Calculated properties

Calculations on tetragonal NNbO2Pb (space group P4/mmm) with HSEsol yield a calculated minimum vertical band gap of 0.693 eV.
With DFT-HSE06, we obtain for orthorhombic Ge3SeSn2Te4 (space group Imm2) a calculated minimum vertical band gap of 0.275 eV.
With HSE06@PBE, we obtain for trigonal GeHfO8Si2 (space group P3) ((0001) plane strained biaxially by -1.6%) a calculated minimum vertical band gap of 6.505 eV.
With DFT-PBEsol, we obtain for cubic perovskite BaO3Ti ((001) plane strained biaxially by -1.6%) a calculated minimum vertical band gap of 1.875 eV. As measured, unstrained BaO3Ti (Pm-3m) has a band gap of 3.41 eV (thermal gap from high-temperature equilibrium conductivity (above 600 C), conductivity minimum vs PO2).